Within transition-state theory on r2SCAN+rVV10, the reaction O-H* + HfCp(NMe2)3 → O-Hf(C5H5)(NMe2)2* + HNMe2 (HfCp(NMe2)3 = (cyclopentadienyl)tris(dimethylamido)hafnium) at a full inhibitor layer of 1,2,4-triazole (bound by triazole + OH* → C2H2N3* + H2O; 3.4 per nm²), less one molecule per cell, on amorphous SiO2 with 4.1 OH per nm² (1.45 nm² cell, gas at 10 Pa) (remark: not checked against measurements; one patch of a glass that a learned potential made; the slab has a lower form; with estimated vibrations) is found to have a Arrhenius activation energy of desorption of the gaseous product (250 °C) of 0.70 eV, a log10 of the prefactor of desorption of the gaseous product in s⁻¹ (250 °C) of 19.1 and a log10 of the rate constant of desorption of the gaseous product in s⁻¹ (250 °C) of 12.4. The reaction NH2* + CF3COOH → O2CCF3* + NH3 on non-crystalline Si3N4 with 4.3 surface NH2 and 4.3 surface NH per square nanometer (supercell area 1.16 nm², p_gas = 10 Pa) was studied in transition-state theory on rev-vdW-DF2//r2SCAN+rVV10 (remark: not checked against measurements; its edge-sharing tetrahedra may be unusually reactive; one patch of a glass that a learned potential made; the slab has a lower form), where its Arrhenius activation energy of desorption of the gaseous product (250 °C) equals 0.36 eV and its log10 of the rate constant of desorption of the gaseous product in s⁻¹ (250 °C) equals 11.6.